LiMg₁₄AlO₁₆ (#123) was studied in r2SCAN, where its bulk modulus equals 166 GPa. TlSr2YCu2O7 (P4/mmm) was studied in r2SCAN, where its bulk modulus equals 131 GPa. NbCrAl (#38) was studied in LDA, where its bulk modulus equals 198 GPa. titanium tritelluride (#11) was studied in r2SCAN+rVV10, where its bulk modulus equals 35 GPa. TiFePt₂ (#123) was studied in r2SCAN, where its bulk modulus equals 210 GPa. Within r2SCAN+rVV10, Hf₂AsTe₂ (#166) is found to have a bulk modulus of 43 GPa. Within r2SCAN+rVV10, CuI₃ (#2) is found to have a bulk modulus of 17 GPa. Within r2SCAN, Pb₂CdTeO₆ (#15) is found to have a bulk modulus of 113 GPa. Within r2SCAN, Y2AgSe (P63/mmc) is found to have a bulk modulus of 68 GPa. Tm₂Cu₂Pb (#127) was studied in r2SCAN, where its bulk modulus equals 82 GPa. Within r2SCAN, PtAg₄₀Au₁₅ (#1) is found to have a bulk modulus of 117 GPa. Within r2SCAN, Ag₈IrV₇F₄₈ (#2) is found to have a bulk modulus of 17 GPa. Within r2SCAN, pyrochlore Y₂V₂O₇ is found to have a bulk modulus of 211 GPa. Ca₂BiCrO₆ (#14) was studied in r2SCAN+rVV10, where its bulk modulus equals 161 GPa. Within r2SCAN+rVV10, Pb₄SnTe₅ (#166) is found to have a bulk modulus of 45 GPa. CoTe₇Se₈O₃₂ (#1) was studied in r2SCAN, where its bulk modulus equals 33 GPa. Nb₅S₄ (#87) was studied in r2SCAN, where its bulk modulus equals 143 GPa. Sr2ThO4 (Pbam) was studied in PBEsol, where its bulk modulus equals 100 GPa. Within PBEsol, ordered ScGa₀.₅Al₀.₅ (#225) is found to have a bulk modulus of 82 GPa. Within r2SCAN, MgSi (#63) is found to have a bulk modulus of 68 GPa. Within r2SCAN, Ca4O(PO4)2 (P21) is found to have a bulk modulus of 85 GPa. Within r2SCAN, CsCl-type LuZn is found to have a bulk modulus of 75 GPa. K₂Sn₃O₇ (#62) was studied in r2SCAN, where its bulk modulus equals 96 GPa. Within r2SCAN, CaAu₂O₄ (#88) is found to have a bulk modulus of 114 GPa.